| Compound | System | Functional | Remark | Gallium-71 quadrupolar coupling C_Q [MHz] |
|---|---|---|---|---|
| amorphous Ga-Zn oxide (Ga:Zn = 1:1) | Ga atom (bonded to 5 O; 2.39 Å from the defect) at interstitial H (charge -1; as a hydroxyl; nearest metals Ga at 2.4 Å, Zn at 2.4 Å, Ga at 2.7 Å, Ga at 2.8 Å and Ga at 2.8 Å) | LAK on r²SCAN geometries | such values missed their lab check; a learned potential made the glass; metals trap two of the electrons, and in HSE06 such forms are almost never as stable as charge +1; includes a lasting rearrangement of the glass | 20.9 |
| amorphous indium gallium oxide with an atomic In:Ga ratio of 1:5 | Ga atom (bonded to 5 O; 3.27 Å from the defect) at interstitial H (charge -1; as H on metal; nearest metals Ga at 1.6 Å, Ga at 2.6 Å, Ga at 3.1 Å, Ga at 3.2 Å and Ga at 3.3 Å) | HSE06 on r²SCAN geometries | such values missed their lab check; a learned potential made the glass; usually not the lowest form at this charge | 17.5 |